We ran DFT-PBEsol on Lu₂SbBi [R3̄m] (at the lattice parameters of La₂SbBi) and found that its density of states within about 0.2 eV of the Fermi level is 0.142 states/eV per atom.
When matlockite-type SrFBr (-2% [110] uniaxial strain) is calculated with DFT-PBEsol (remark: doubtful), the hole mass (harmonic mean over directions) is 1.157 m_e.